Calculated properties

Task: estimate the DFT-r2SCAN result for a Zn atom (bonded to 4 O; 3.80 Å from the defect) at an O vacancy holding one H (charge +1; as H on metal; the missing O was bonded to 2 In and 1 Ga; nearest metals Ga at 1.8 Å, In at 2.3 Å, In at 2.4 Å, Ga at 3.3 Å and In at 3.4 Å) in low-density amorphous InGaZnO₄ (5.24 g/cm³) (remark: not checked against measurements; a learned potential made the glass; without the cell's charged background, about 0.2 eV higher per unit of positive charge; with the core hole its sign may differ).
Answer: ΔEB(Zn 1s, initial state) with respect to the pristine-film Zn average 0.27 eV and initial-state chemical shift of the Zn 1s XPS binding energy from the same atom's defect-free value 0.27 eV